crystal	case	theory	remark	average Born effective charge of Y along the a axis [e]	average Born effective charge of Y along the b axis [e]	average Born effective charge of Y along the c axis [e]	average Born effective charge of Mg along the a axis [e]	average Born effective charge of Mg along the b axis [e]	average Born effective charge of Mg along the c axis [e]
rock-salt MgO with 4 Y for Mg and 2 Mg vacancies per 16 formula units	minimum-energy configuration among those sampled, fully optimized, C2 symmetry, a ≤ b ≤ c in pseudocubic notation	PBEsol on r2SCAN+rVV10 geometries	not checked against measurements	3.68	3.69	3.69	2.04	2.03	2.03